Simulation summary

We ran HSE06//r²SCAN+rVV10 on the removal of one surface atom as SiH(g) on 4H-SiC(0001), with one H on each top Si atom (0.98 nm² cell) (remark: not checked against measurements; an upper bound; on the hexagonally stacked one of this polytype's two terraces) and found that its energy of removal at the most favourable site found, using surface ligands where any are needed is 9.99 eV.
We ran PBEsol on HSE06 geometries on a H–N defect pair (H_i–N_i) in monoclinic hafnium(IV) oxide (charge -1, spin 1/2, about C1 symmetry, nucleus: N with 1 H at 1.01 Å and 3 Hf at 2.21 to 2.32 Å, part of the defect and with the most spin) (remark: this charge is never the stable one) and found that its a_iso(¹⁴N) is 21.6 MHz, its ¹⁴N anisotropic hyperfine constant b (A∥ = a + 2b) is 26.6 MHz and its net spin within the atom's Voronoi cell is 0.497 electrons.
When Y-doped tetragonal (P42/nmc) Hf0.5Zr0.5O2 with Y on 6.25% of cation sites and compensating vacancies on 1.56% of O sites (film constrained in plane to the (111) net of the polar phase, biaxially strained by 0%, own lowest-energy orientation, alloy modeled by one Hf15Zr15Y2O63 SQS) is calculated with r²SCAN (remark: the same calculation in r2SCAN+rVV10 missed its lab check), the energy difference from the polar Pca2_1 film, E − E_film(Pca2_1) is 26.3 meV per formula unit.
We ran GGA-PBEsol on a step running parallel to [010] on Al-terminated (100) terraces of cubic ruthenium monoaluminide [Pm-3m, no. 221] (unreconstructed, one layer high, from the vicinal (501) surface with terraces 14.9 Å wide, second lowest-energy edge termination in PBEsol at midway chemical potentials, whose least coordinated atom is Al with 8 neighbours, with 0.5 fewer Al atoms per period than the crystal and its terraces would have) and found that its drop in ledge energy per repeat length on geometry optimization is -224 meV, its number of missing neighbors within 3.09 Å per step period, in excess of those of the terraces is 2, its repeat distance along the step is 2.98 Å and its h_step is 2.98 Å.
We ran r²SCAN+rVV10 on the reaction O-[C4H12NSi]* + AlMe2(OiPr) → O-AlMe(OiPr)* + [C4H12NSi]Me (AlMe2(OiPr) = isopropoxodimethylaluminium) at a full inhibitor layer of bis(dimethylamino)dimethylsilane (bound by SiMe2(NMe2)2 + H* → SiC4H12N* + C2H7N; 1.8 per nm²) on amorphous Al2O3 film surface with an areal OH density of 7.2/nm² (cell footprint 1.11 nm²) (remark: one patch of a glass that a learned potential made; the slab has a lower form) and found that its Bader charge on the reacting O atom in the transition state is -1.70 e, its Bader charge on the reacting Si atom in the transition state is 3.03 e, its Bader charge on the reacting Al atom in the transition state is 2.50 e and its Bader charge on the reacting C atom in the transition state is -0.67 e.
When iron impurity atoms dissolved in orthorhombic nickel monosilicide [Pnma, no. 62] (chemical potentials bounded by the elemental phases or spontaneous vacancy formation, competing compounds not considered) is calculated with r²SCAN (remark: not checked against measurements), the equilibrium interstitial diffusion activation energy Q in the Ni-rich limit, measured from its lowest-energy site is 3.09 eV and the equilibrium interstitial diffusion activation energy Q in the Si-rich limit, measured from its lowest-energy site is 4.04 eV.
When substitutional Si at a site 4.6 Å below the Nb(110) surface is calculated with BEEF-vdW on rescaled rev-vdW-DF2 geometries (remark: the same calculation in rev-vdW-DF2 missed its lab check on pure metals), the substitution energy of Si for Nb relative to bulk Si and bulk Nb is -1.05 eV.
We ran PBEsol + dilute-defect thermodynamics on orthorhombic rhodium monosilicide [Pnma, no. 62] (0.2 at.% Si-rich) (remark: the same calculation in r2SCAN missed its lab check on diffusion in compounds; a lower path may exist) and found that its E_a^eff (V_Rh, a axis, 300 °C), formation + migration is 3.39 eV, its Q_eff ∥ a (300 °C, Rh antisite-vacancy pair, formation + migration) is 10.86 eV, its Q_eff ∥ a (300 °C, Si antisite-vacancy pair, formation + migration) is 3.08 eV, its effective activation energy for divacancy-mediated diffusion along the a axis at 300 °C (formation + migration) is 5.02 eV, its Q_eff (E_f + E_m) for diffusion via Rh interstitials, ∥ a, 300 °C is 6.63 eV and its Q_eff (E_f + E_m) for diffusion via Si interstitials, ∥ a, 300 °C is 3.03 eV.